First-principles data

SmRhIn2 in No. 63 by r²SCAN → imaginary part of the interband dielectric function at 0.5 eV 61, imaginary part of the interband dielectric function at 0.75 eV 35, imaginary part of the interband dielectric function at 1 eV 23, imaginary part of the interband dielectric function at 1.25 eV 20, imaginary part of the interband dielectric function at 1.5 eV 19, imaginary part of the interband dielectric function at 2 eV 17
ZnGa5Al in No. 123 by r²SCAN → imaginary part of the interband dielectric function at 0.5 eV 156, imaginary part of the interband dielectric function at 0.75 eV 82, imaginary part of the interband dielectric function at 1 eV 80, imaginary part of the interband dielectric function at 1.25 eV 62, imaginary part of the interband dielectric function at 1.5 eV 66, imaginary part of the interband dielectric function at 2 eV 32
Hf6MoPd in No. 139 by r²SCAN → imaginary part of the interband dielectric function at 0.5 eV 99, imaginary part of the interband dielectric function at 0.75 eV 59, imaginary part of the interband dielectric function at 1 eV 37, imaginary part of the interband dielectric function at 1.25 eV 26, imaginary part of the interband dielectric function at 1.5 eV 22, imaginary part of the interband dielectric function at 2 eV 21
Mg3V2Al18 in Fd-3m by r²SCAN → imaginary part of the interband dielectric function at 3 eV 27, imaginary part of the interband dielectric function at 5 eV 6.0
Heusler YAu2In by r²SCAN → imaginary part of the interband dielectric function at 0.5 eV 21, imaginary part of the interband dielectric function at 0.75 eV 47, imaginary part of the interband dielectric function at 1 eV 46, imaginary part of the interband dielectric function at 1.25 eV 39, imaginary part of the interband dielectric function at 1.5 eV 33, imaginary part of the interband dielectric function at 2 eV 10
Ti3O in No. 163 by r²SCAN → imaginary part of the interband dielectric function at 0.5 eV 32, imaginary part of the interband dielectric function at 0.75 eV 44, imaginary part of the interband dielectric function at 1 eV 40, imaginary part of the interband dielectric function at 1.25 eV 35, imaginary part of the interband dielectric function at 1.5 eV 28, imaginary part of the interband dielectric function at 2 eV 24
LiAgF5 in I-4 by r²SCAN → imaginary part of the interband dielectric function at 0.5 eV 0.00, imaginary part of the interband dielectric function at 0.75 eV 0.00, imaginary part of the interband dielectric function at 1 eV 0.01, imaginary part of the interband dielectric function at 1.25 eV 0.08, imaginary part of the interband dielectric function at 1.5 eV 0.17, imaginary part of the interband dielectric function at 2 eV 0.30
SrYSe2 in No. 166 by r2SCAN+rVV10 → imaginary part of the interband dielectric function at 0.5 eV 0.88, imaginary part of the interband dielectric function at 0.75 eV 1.1, imaginary part of the interband dielectric function at 1 eV 8.2, imaginary part of the interband dielectric function at 1.25 eV 3.1, imaginary part of the interband dielectric function at 1.5 eV 1.7, imaginary part of the interband dielectric function at 2 eV 1.1
Ti6Ge2As in No. 189 by r²SCAN → imaginary part of the interband dielectric function at 0.5 eV 58, imaginary part of the interband dielectric function at 0.75 eV 41, imaginary part of the interband dielectric function at 1 eV 36, imaginary part of the interband dielectric function at 1.25 eV 44, imaginary part of the interband dielectric function at 1.5 eV 36, imaginary part of the interband dielectric function at 2 eV 16
BaRh5As3 in No. 63 by r²SCAN → imaginary part of the interband dielectric function at 0.5 eV 57, imaginary part of the interband dielectric function at 0.75 eV 42, imaginary part of the interband dielectric function at 1 eV 31, imaginary part of the interband dielectric function at 1.25 eV 27, imaginary part of the interband dielectric function at 1.5 eV 28, imaginary part of the interband dielectric function at 2 eV 23
RhZnSn in No. 129 by r²SCAN → imaginary part of the interband dielectric function at 3 eV 13, imaginary part of the interband dielectric function at 5 eV 11
LaMg4Zn8 in No. 139 by r²SCAN → imaginary part of the interband dielectric function at 0.5 eV 59, imaginary part of the interband dielectric function at 0.75 eV 68, imaginary part of the interband dielectric function at 1 eV 65, imaginary part of the interband dielectric function at 1.25 eV 56, imaginary part of the interband dielectric function at 1.5 eV 59, imaginary part of the interband dielectric function at 2 eV 32
Ti4Ga2CN in P-3m1 by r²SCAN → imaginary part of the interband dielectric function at 0.5 eV 35, imaginary part of the interband dielectric function at 0.75 eV 37, imaginary part of the interband dielectric function at 1 eV 29, imaginary part of the interband dielectric function at 1.25 eV 24, imaginary part of the interband dielectric function at 1.5 eV 22, imaginary part of the interband dielectric function at 2 eV 22
Ti2PTe2 in No. 166 by r2SCAN+rVV10 → imaginary part of the interband dielectric function at 0.5 eV 14, imaginary part of the interband dielectric function at 0.75 eV 11, imaginary part of the interband dielectric function at 1 eV 6.9, imaginary part of the interband dielectric function at 1.25 eV 10, imaginary part of the interband dielectric function at 1.5 eV 16, imaginary part of the interband dielectric function at 2 eV 17
YAg2Zn9 in R-3m by r²SCAN → imaginary part of the interband dielectric function at 3 eV 19, imaginary part of the interband dielectric function at 5 eV 4.7
Cu3ZnCo4O12 in No. 204 by r2SCAN+U → imaginary part of the interband dielectric function at 3 eV 9.4, imaginary part of the interband dielectric function at 5 eV 6.7